DFT results

| crystal | space group | functional | n$_{c}$(589 nm) | n (λ = 589 nm, E at 21° to b) | index of refraction for 589 nm light polarized perpendicular to the bc-plane |
|---|---|---|---|---|---|
| Li$_{2}$TlReCl$_{8}$ | P-1, No. 2 | r²SCAN+rVV10 shifted to the HSE06 gap | 1.99 | 1.84 | 1.96 |